1. rutile SnO2 in P42/mnm, Ga on Sn's site next to N on O's site, charge -1, spin 1/2, about C2v symmetry, nucleus: Sn with 6 O at 2.04 to 2.07 Å, 4.76 Å from the atom with the most spin: HSE06 (remark: the isotropic part lacks core polarization) smallest-magnitude principal value of the ¹¹⁹Sn hyperfine tensor 27.6 MHz, A(¹¹⁹Sn) principal value (middle in magnitude) 27.7 MHz, principal ¹¹⁹Sn hyperfine coupling constant of largest magnitude 29.8 MHz